We ran HSE on MnS$_2$ (manganese disulphide) [#186] (up-down-up-down spin configuration) and found that its magnetic moment per atom is 0.00 μB per atom.